Calculated properties

compound; symmetry; system; functional; remark; result
Hf3RhCoCuAl3; P-6; neutral rhodium antisite on the aluminum site, calculated in a cell of 27 atoms; MS0; -; average DOS within approximately ±0.4 eV of the Fermi level 0.484 states/eV per atom
Hf2N2O; P21/m; (010) facet, film thickness 5.1 Å; PBEsol; -; theoretical band gap 1.15 eV
Ta2O5 (ditantalum pentoxide); Cmmm; neutral gold in an interstitial position, pure-element reservoirs, 28-atom supercell; PBEsol; -; E_f 3.40 eV
MnCr2TeO8; Cmmm; (100) facet, film thickness 9.5 Å; MACE-MPA-0 (machine-learned potential); not the ground state; specific surface energy 1.18 J/m²
Mg2Cd3Se2Te3; Imm2; -; PBEsol; -; incompressibility 43 GPa
ZrNb2N3; R32; neutral niobium vacancy (site 2 of 2), pure-element reservoirs, 48-atom supercell; HSE06; doubtful: it includes the strain energy of another functional's geometry; E_f 1.28 eV
PtSn4; Ccce; -; LAK; doubtful; average DOS within approximately ±0.4 eV of the Fermi level 0.317 states/eV per atom
LaRuIn5; P4/mmm; neutral lanthanum vacancy, pure-element reservoirs, 28-atom supercell; r²SCAN+SOC; -; E_f 3.49 eV